Within LDA+U, SnTiPbSrO6 [#47] is found to have a volume of 12.6 Å³/atom.
Within SevenNet-0 (machine-learned potential), CrTiB3 [#63] is found to have a volume of 8.7 Å³/atom.
Mo6WC7 [#187] (under 2 GPa pressure) was studied in DFT (PBE), where its volume equals 10.4 Å³/atom.
Within PBE+U, VRb3O3F2 [#42] is found to have a volume of 20.7 Å³/atom.